First-principles data

## tetragonal AlIr2TaSr (#119), Zn on the Al site (ZnAl), substituted fraction x = 1/5
MACE-MPA-0 (machine-learned potential) results
energy of substitution: 1.1 eV

## Rb2TcCl2I4 (C2/m)
r2SCAN-L results
remark: doubtful: it includes the strain energy of another functional's geometry
E_form: -1.1 eV atom⁻¹

## AlInSe3, As on the Se site (AsSe) (next to 3 Al) in a sheet, As doping level: 8.33%
r2SCAN results
remark: doubtful: the moment doesn't fit the electron count, so bands are partly filled on this k-mesh
computed width of the largest electronic gap close to EF: 1.927 eV
computed ε(lowest unoccupied) − ε(highest occupied): 0.000 eV

## triclinic ordered Zn0.375Cd0.625Te (#1)
r2SCAN results
remark: doubtful: it includes the strain energy of another functional's geometry
E_form: -0.4 eV atom⁻¹

## monoclinic Pd2Pt8Rh(100) slab (#12), slab thickness = 6.8 Å
r2SCAN results
average nearest-neighbor distance ⟨dNN⟩: 2.676 Å
slab thickness between the outermost nuclei: 5.959 Å
minimum interatomic distance: 2.668 Å

## monoclinic Au4Ta (#12)
r2SCAN results
lattice parameter a: 9.040 Å
unit-cell parameter b: 4.231 Å
c lattice constant: 6.394 Å

## CsAuSe2S (C2/c), (001) surface, 10.6 Å film
HSE06 results
valence band maximum below the vacuum level: 5.4 eV

## orthorhombic ordered BaIn2.5Ga1.5 (#21), Al on the In site (AlIn) (site 2 of 4), substituted fraction x = 1/15
HSEsol results
density of states within about 0.4 eV of the Fermi energy: 0.223 states/eV per atom